Calculated properties

| Formula | Symmetry | System | Method | Remark | Result |
|---|---|---|---|---|---|
| indium gallium zinc oxide (InGaZnO4) | P2/m | antisite Zn on the Ga sublattice, ordered cations, ground-state configuration in each charge state | HSEsol | not checked against measurements | (0/+1) charge transition level above the VBM 0.06 eV; linear pressure coefficient of ε(+1/0) − E_VBM 6 meV/GPa; pressure coefficient of E_C − ε(+1/0) 17 meV/GPa |
| 4H-SiC | P6_3mc | O incorporated on the C sublattice, cubic-like C lattice site (k), N↑ − N↓ = 1 at charge +1 and 0 at charge 0 (moments in μB), local-minimum but not lowest-energy structure at charge +1 | DD-r2SCAN | - | (0/+1) charge transition level above the VBM 2.48 eV; donor ionization energy (0/+1) 1.02 eV |